First-principles data

crystal  case  theory  remark  result
InGaZnO4 (R3m) with W on 6.25% of the Zn sites (7.7×10²⁰ cm⁻³)  crystal with Ga and Zn in separate layers, periodic array of neutral dopants, at the undoped r2SCAN lattice, site symmetry 3m, no spin-orbit coupling  TASK on r2SCAN geometries  not checked against measurements  shift on doping of the lowest level into which the valence band edge splits (majority spin) -0.088 eV; spectral weight of the lowest level into which the valence band edge splits (majority spin) 77 %; shift on doping of the second-lowest level into which the valence band edge splits (majority spin) 4.677 eV; spectral weight of the second-lowest level into which the valence band edge splits (majority spin) 7 %
diamond (Fd-3m) with 1.56% of the C atoms replaced by Sn (2.8×10²¹ cm⁻³)  periodic dopants in charge state q = 0, undoped lattice parameters from r2SCAN, w/o SOC  LAK on r2SCAN geometries  not checked against measurements  shift on doping of the lowest level into which the valence band edge splits -1.043 eV; spectral weight of the lowest level into which the valence band edge splits 33 %; shift on doping of the second-lowest level into which the valence band edge splits 0.599 eV; spectral weight of the second-lowest level into which the valence band edge splits 62 %
diamond (Fd-3m) with 1.56% of the C atoms replaced by In (2.8×10²¹ cm⁻³)  periodic dopants in charge state q = 0, undoped lattice parameters from r2SCAN, w/o SOC  LAK on r2SCAN geometries  not checked against measurements; the valence band edge is ill-defined  shift on doping of the lowest level into which the valence band edge splits (majority spin) -0.780 eV; spectral weight of the lowest level into which the valence band edge splits (majority spin) 55 %; shift on doping of the second-lowest level into which the valence band edge splits (majority spin) 1.077 eV; spectral weight of the second-lowest level into which the valence band edge splits (majority spin) 39 %
AlN (P63mc) with Sb on 2.78% of the N sites (1.3×10²¹ cm⁻³)  periodic array of neutral dopants, at the undoped r2SCAN lattice, no spin-orbit coupling  HSE06 on r2SCAN geometries  not checked against measurements  shift on doping of the lowest level into which the valence band edge splits -0.170 eV; spectral weight of the lowest level into which the valence band edge splits 85 %; shift on doping of the second-lowest level into which the valence band edge splits 1.570 eV; spectral weight of the second-lowest level into which the valence band edge splits 9 %
Hf_Mg-doped MgZnO2 (Pmc21) at 12.5% site fraction, 2.6×10²¹ Hf/cm³  ordered alloy host, neutral periodic dopants, undoped r2SCAN lattice kept, Wyckoff site symmetry m, no SOC  HSE06 on r2SCAN geometries  not checked against measurements; the host is distorted throughout the cell  shift on doping of the lowest level into which the valence band edge splits -0.441 eV; spectral weight of the lowest level into which the valence band edge splits 32 %; shift on doping of the second-lowest level into which the valence band edge splits 0.014 eV; spectral weight of the second-lowest level into which the valence band edge splits 41 %
Si3Ge (P-4m2) with V on 6.25% of the Ge sites (7.5×10²⁰ cm⁻³)  ordered alloy, periodic array of neutral dopants, at the undoped r2SCAN lattice, no spin-orbit coupling  LAK on r2SCAN geometries  not checked against measurements  shift on doping of the lowest level into which the valence band edge splits (majority spin) -0.220 eV; spectral weight of the lowest level into which the valence band edge splits (majority spin) 80 %; shift on doping of the second-lowest level into which the valence band edge splits (majority spin) 1.257 eV; spectral weight of the second-lowest level into which the valence band edge splits (majority spin) 14 %
Ce-doped anatase TiO2 (I41/amd) with 6.25% of the Ti sites substituted (1.8×10²¹ cm⁻³)  periodic dopants in charge state q = 0, undoped lattice parameters from r2SCAN, w/o SOC  r2SCAN  not checked against measurements  shift on doping of the lowest level into which the valence band edge splits -0.398 eV; spectral weight of the lowest level into which the valence band edge splits 8 %; shift on doping of the second-lowest level into which the valence band edge splits -0.065 eV; spectral weight of the second-lowest level into which the valence band edge splits 21 %; shift on doping of the third-lowest level into which the valence band edge splits 0.039 eV; spectral weight of the third-lowest level into which the valence band edge splits 59 %
Sn-doped 2H-MoSe2 (P63/mmc) with 4.17% of Mo sites substituted (6.7×10²⁰ cm⁻³)  ordered uncharged dopants in a bulk layered crystal, r2SCAN+rVV10-optimized lattice of the undoped material, spin-orbit effects ignored  TASK on r2SCAN+rVV10 geometries  not checked against measurements  shift on doping of the lowest level into which the valence band edge splits (minority spin) -0.238 eV; spectral weight of the lowest level into which the valence band edge splits (minority spin) 35 %; shift on doping of the second-lowest level into which the valence band edge splits (minority spin) -0.012 eV; spectral weight of the second-lowest level into which the valence band edge splits (minority spin) 53 %
Si3Ge (P-4m2) with Tl on 2.08% of the Si sites (7.5×10²⁰ cm⁻³)  ordered alloy, periodic array of neutral dopants, site beside 2 Si and 2 Ge, at the undoped r2SCAN lattice, site symmetry mm2, no spin-orbit coupling  TASK on r2SCAN geometries  not checked against measurements; another form is close in energy, and other methods may prefer it  shift on doping of the lowest level into which the valence band edge splits -0.832 eV; spectral weight of the lowest level into which the valence band edge splits 7 %; shift on doping of the second-lowest level into which the valence band edge splits 0.161 eV; spectral weight of the second-lowest level into which the valence band edge splits 45 %; shift on doping of the third-lowest level into which the valence band edge splits 0.242 eV; spectral weight of the third-lowest level into which the valence band edge splits 42 %
Ge-doped cubic BN (F-43m) with 3.12% of the N sites substituted (2.7×10²¹ cm⁻³)  without spin-orbit coupling, r2SCAN cell size and shape kept as before doping, periodically spaced neutral dopants, local point group 3m  LAK on r2SCAN geometries  not checked against measurements; another form is close in energy, and other methods may prefer it  shift on doping of the lowest level into which the valence band edge splits (majority spin) -0.477 eV; spectral weight of the lowest level into which the valence band edge splits (majority spin) 22 %; shift on doping of the second-lowest level into which the valence band edge splits (majority spin) -0.424 eV; spectral weight of the second-lowest level into which the valence band edge splits (majority spin) 49 %; shift on doping of the third-lowest level into which the valence band edge splits (majority spin) 1.607 eV; spectral weight of the third-lowest level into which the valence band edge splits (majority spin) 10 %
titanium-doped 2H-WSe2 (P63/mmc) at a doping concentration of 2.0×10²¹ cm⁻³ (12.5% of W sites)  ordered uncharged dopants in a bulk layered crystal, r2SCAN+rVV10-optimized lattice of the undoped material, spin-orbit effects ignored  TASK on r2SCAN+rVV10 geometries  not checked against measurements; its carriers are neither clearly free nor bound; the valence band edge is ill-defined  shift on doping of the lowest level into which the valence band edge splits -0.590 eV; spectral weight of the lowest level into which the valence band edge splits 17 %; shift on doping of the second-lowest level into which the valence band edge splits 0.408 eV; spectral weight of the second-lowest level into which the valence band edge splits 80 %
MgZnO2 (Pmc2₁) containing 6.6×10²⁰ cm⁻³ Al dopants on Zn sites (Al occupancy of 3.12% of the Zn sites)  long-range-ordered alloy, regularly spaced neutral dopants, constrained to the pristine r2SCAN cell, no SO coupling  r2SCAN  not checked against measurements  shift on doping of the lowest level into which the valence band edge splits -0.068 eV; spectral weight of the lowest level into which the valence band edge splits 29 %; shift on doping of the second-lowest level into which the valence band edge splits 0.036 eV; spectral weight of the second-lowest level into which the valence band edge splits 60 %
Si-doped cubic SrTiO3 (Pm-3m) with 6.25% of the Ti sites substituted (1.0×10²¹ cm⁻³)  periodic dopants in charge state q = 0, undoped lattice parameters from r2SCAN, w/o SOC  HSE06 on r2SCAN geometries  not checked against measurements  shift on doping of the lowest level into which the valence band edge splits -0.045 eV; spectral weight of the lowest level into which the valence band edge splits 13 %; shift on doping of the second-lowest level into which the valence band edge splits 0.074 eV; spectral weight of the second-lowest level into which the valence band edge splits 86 %
InGaZnO4 (space group R3m) doped with 1.4×10²¹ cm⁻³ Se on 11.1% of the Ga sites  Ga/Zn layer-ordered crystal, periodic neutral dopants on Cs sites, pristine r2SCAN cell, no SOC  LAK on r2SCAN geometries  not checked against measurements; another form is close in energy, and other methods may prefer it  shift on doping of the lowest level into which the valence band edge splits (minority spin) -0.168 eV; spectral weight of the lowest level into which the valence band edge splits (minority spin) 7 %; shift on doping of the second-lowest level into which the valence band edge splits (minority spin) -0.004 eV; spectral weight of the second-lowest level into which the valence band edge splits (minority spin) 81 %
Al-site-doped AlN (P63mc, [C]/([C]+[Al]) = 6.25%, N_C = 3.0×10²¹ cm⁻³)  neutral dopants in periodic images, cell of undoped host at r2SCAN, Cs, no SOC  r2SCAN  not checked against measurements  shift on doping of the lowest level into which the valence band edge splits (majority spin) -0.073 eV; spectral weight of the lowest level into which the valence band edge splits (majority spin) 67 %; shift on doping of the second-lowest level into which the valence band edge splits (majority spin) 0.516 eV; spectral weight of the second-lowest level into which the valence band edge splits (majority spin) 16 %
2H-WSe2 (P63/mmc) with Zr on 4.17% of the W sites (6.7×10²⁰ cm⁻³)  bulk layered crystal, periodic array of neutral dopants, at the undoped r2SCAN+rVV10 lattice, no spin-orbit coupling  TASK on r2SCAN+rVV10 geometries  not checked against measurements; its carriers are neither clearly free nor bound; the valence band edge is ill-defined  shift on doping of the lowest level into which the valence band edge splits -0.549 eV; spectral weight of the lowest level into which the valence band edge splits 14 %; shift on doping of the second-lowest level into which the valence band edge splits 0.152 eV; spectral weight of the second-lowest level into which the valence band edge splits 84 %